Calculated properties

r²SCAN run on GaAlF6 [R-3] finished: electron band mass = 0.59 m_e
r2SCAN+rVV10 run on NbCs2Br6 [Fm-3m] finished: electron band mass = 3.10 m_e
r2SCAN+rVV10 run on K4Sr2TiP4 [Cc] finished: electron band mass = 5.40 m_e
r²SCAN run on GdHTe [P-6m2] finished: electron band mass = 2.20 m_e
r2SCAN+rVV10 run on Ba4SiAs4 [P4_2/nmc] finished: electron band mass = 0.55 m_e
r2SCAN+rVV10 run on CeAg2CuCl8 [P-1] finished: electron band mass = 38.00 m_e
r²SCAN run on Er4BaSi5O17 [P2_1/m] finished: electron band mass = 0.48 m_e
r2SCAN+rVV10 run on YAgK2Cl6 [P2_1/c] finished: electron band mass = 0.99 m_e
r²SCAN run on Ru3ZrBa4O12 [R-3m] finished: electron band mass = 4.40 m_e
r2SCAN+rVV10 run on Sr4AsSe2I [P2/m] finished: electron band mass = 0.40 m_e
r²SCAN run on GaAg2CaF8 [P2/m] finished: electron band mass = 13.00 m_e
r²SCAN run on PuTh2N5 [C2/c] finished: electron band mass = 3.70 m_e
r2SCAN+rVV10 run on TaPaBaS6 [P-31c] finished: electron band mass = 7.00 m_e
r2SCAN+rVV10 run on C20H26FNO2 [P1] finished: electron band mass = 11.00 m_e
r2SCAN+U+rVV10 run on Li2MnBr5 [Cm] finished: electron band mass = 0.91 m_e
r2SCAN+rVV10 run on Ra2HgO2I2 [C2/m] finished: electron band mass = 0.40 m_e